First-principles data

PBEsol run on ScTaO4 [P2/m], sheet, 1 layer (remark: doubtful: it includes the strain energy of another functional's geometry) finished: energy of formation = -3.09 eV per atom
HSE06 run on Mn2Fe2Co [Fmmm], (010) surface, 7.9 Å film (remark: doubtful: it includes the strain energy of another functional's geometry) finished: surface energy = 1.55 J/m²
HISS run on digallium pentatelluride [C2/m], freestanding sheet, 1 layer thick finished: electron affinity = 3.80 eV
BEEF-vdW run on (10-10) Ga3Zn6Sr2 surface [P-62m], 20.0 Å slab finished: density of states within about 0.2 eV of the Fermi level = 0.422 states/eV per atom